Calculations on gaseous [InBr3]2 (name: indium tribromide dimer) with PBE0-D3(BJ)//ωB97X-D3(BJ) (remark: not checked against measurements) yield a vertical IP of 10.06 eV, an AIE (cation rearranges) of 9.55 eV, an EA (vertical) of 1.62 eV, an electron affinity (adiabatic) of 2.77 eV and a VDE of the anion of 4.08 eV.
With PBE0-D3(BJ)//ωB97X-D3(BJ), we obtain for gaseous BH2(AsH3) (name: (arsine)dihydridoboron) (remark: not checked against measurements; the neutral has a lower form) a vertical IP of 6.84 eV, an adiabatic ionization potential of 6.66 eV and an EA (adiabatic, to the rearranged anion) of 3.35 eV.
Calculations on gaseous WOI (name: iodooxotungsten) with PBE0-D3(BJ)//ωB97X-D3(BJ) (remark: not checked against measurements) yield a vertical IP of 8.64 eV and an adiabatic ionization potential of 8.18 eV.
Calculations on gaseous V(NMe2)4 (name: tetrakis(dimethylamido)vanadium) with ωB97M-V//ωB97X-D3(BJ) (remark: not checked against measurements) yield a vertical IP of 6.90 eV, an adiabatic ionization potential of 6.12 eV, an electron affinity (adiabatic) of 0.72 eV and a VDE of the anion of 1.29 eV.
With r2SCAN-D4//ωB97X-D3(BJ), we obtain for gaseous Ir(allyl)2 (name: bis(allyl)iridium) (remark: not checked against measurements) a vertical IP of 7.29 eV, an adiabatic ionization potential of 6.74 eV, an EA (vertical) of 1.00 eV, an electron affinity (adiabatic) of 1.27 eV and a VDE of the anion of 1.40 eV.
Calculations on gaseous COBr (name: bromooxocarbon) with ωB97M-V//ωB97X-D3(BJ) (remark: not checked against measurements) yield a vertical IP of 10.09 eV, an EA (vertical) of 2.14 eV, an adiabatic EA (anion relaxes to weakly associated fragments) of 3.51 eV and a vertical electron detachment energy of the weakly bound anionic fragment complex of 3.34 eV.
With CCSD(T)//ωB97X-D3(BJ), we obtain for gaseous GaH2Et (name: ethyldihydridogallium) a vertical IP of 9.87 eV.
With B2GP-PLYP-D3(BJ)//ωB97X-D3(BJ), we obtain for gaseous Si(NMe2)3(OMe) (name: tris(dimethylamino)(methoxy)silane) (remark: not checked against measurements) a vertical IP of 7.96 eV and an adiabatic ionization potential of 7.21 eV.
Calculations on gaseous GaMe3(PH3) (name: trimethyl(phosphine)gallium) with CCSD(T)//ωB97X-D3(BJ) (remark: not checked against measurements) yield a vertical IP of 9.08 eV and an adiabatic ionization potential of 8.04 eV.
With B2GP-PLYP-D3(BJ)//ωB97X-D3(BJ), we obtain for gaseous ZrF4(NH3) (name: amminetetrafluorozirconium) (remark: not checked against measurements) a vertical IP of 13.04 eV and an adiabatic ionization potential (cation consists of loosely bound fragments) of 10.38 eV.
Calculations on gaseous SnFI3 (name: fluorotriiodotin) with B2GP-PLYP-D3(BJ)//ωB97X-D3(BJ) (remark: not checked against measurements) yield a vertical IP of 9.89 eV, an adiabatic ionization potential of 9.48 eV and an electron affinity (adiabatic) of 2.74 eV.
Calculations on gaseous InH(OMe) (name: hydrido(methoxo)indium) with B2GP-PLYP-D3(BJ)//ωB97X-D3(BJ) (remark: not checked against measurements) yield a vertical IP of 7.89 eV, an adiabatic ionization potential of 6.95 eV, an EA (vertical) of 1.33 eV, an electron affinity (adiabatic) of 1.80 eV and a VDE of the anion of 2.11 eV.
With r2SCAN-D4//ωB97X-D3(BJ), we obtain for gaseous SnMe3(tBu) (name: (tert-butyl)trimethyltin) (remark: not checked against measurements) a vertical IP of 8.15 eV and an adiabatic ionization potential of 7.30 eV.
Calculations on gaseous Co(NMe2) (name: (dimethylamido)cobalt) with CCSD(T)//ωB97X-D3(BJ) (remark: not checked against measurements; a ground state's spin is unsure; not a one-electron transition, so may not be a spectrum's first strong band) yield a vertical IP of 6.80 eV.
Calculations on gaseous SnMe2Cl2 (name: dichlorodimethyltin) with PBE0-D3(BJ)//ωB97X-D3(BJ) (remark: not checked against measurements) yield a vertical IP of 10.09 eV, an adiabatic ionization potential of 9.61 eV, an electron affinity (adiabatic) of 1.14 eV and a VDE of the anion of 2.79 eV.
Calculations on gaseous TiF2(NMe2) (name: (dimethylamido)difluorotitanium) with CCSD(T)//ωB97X-D3(BJ) (remark: not checked against measurements; spin-contaminated) yield a vertical IP of 7.80 eV.
Calculations on gaseous SnMe2I (name: iododimethyltin) with PBE0-D3(BJ)//ωB97X-D3(BJ) (remark: not checked against measurements) yield a vertical IP of 7.57 eV, an adiabatic ionization potential of 6.79 eV and an electron affinity (adiabatic) of 2.35 eV.
Calculations on gaseous Zr(NH2) (name: amidozirconium) with r2SCAN-D4//ωB97X-D3(BJ) (remark: not checked against measurements; a ground state's spin is unsure) yield a vertical IP of 5.89 eV, an adiabatic ionization potential of 5.88 eV and an electron affinity (adiabatic) of 0.58 eV.
Calculations on gaseous Zr(NMe2) (name: (dimethylamido)zirconium) with CCSD(T)//ωB97X-D3(BJ) (remark: not checked against measurements; a ground state's spin is unsure) yield a vertical IP of 5.94 eV, an AIE (cation rearranges) of 5.88 eV, an EA (vertical) of 0.28 eV and an electron affinity (adiabatic) of 0.42 eV.
With ωB97M-V//ωB97X-D3(BJ), we obtain for gaseous Sn(OH)2 (name: dihydroxotin) (remark: not checked against measurements) a vertical IP of 9.87 eV, an adiabatic ionization potential of 9.47 eV, an EA (vertical) of 0.27 eV, an electron affinity (adiabatic) of 0.51 eV and a VDE of the anion of 0.82 eV.
Calculations on gaseous Si(OMe)3 (name: trimethoxosilicon) with B2GP-PLYP-D3(BJ)//ωB97X-D3(BJ) (remark: not checked against measurements) yield a vertical IP of 7.57 eV, an adiabatic ionization potential of 5.98 eV, an EA (vertical) of 0.42 eV, an electron affinity (adiabatic) of 1.30 eV and a VDE of the anion of 2.20 eV.
Calculations on gaseous Al(nPr)Cl (name: chloro(propyl)aluminium) with PBE0-D3(BJ)//ωB97X-D3(BJ) (remark: not checked against measurements) yield a vertical IP of 7.59 eV, an EA (vertical) of 0.97 eV, an electron affinity (adiabatic) of 1.40 eV and a VDE of the anion of 1.73 eV.
With PBE0-D3(BJ)//ωB97X-D3(BJ), we obtain for gaseous GeMe2(OMe)2 (name: dimethoxydimethylgermane) (remark: not checked against measurements) a vertical IP of 9.39 eV and an adiabatic ionization potential of 8.85 eV.
Calculations on gaseous H2Se (name: hydrogen selenide) with ωB97M-V//ωB97X-D3(BJ) yield a vertical IP of 9.75 eV.